{"formula": "Sn3S2I2", "sg": "C2/m, no. 12", "xc": "r2SCAN", "volume [Å³/atom]": 34.7}
{"formula": "YAuZn2Ge", "sg": "I4mm", "xc": "vdW-DF-C09", "volume [Å³/atom]": 18.4}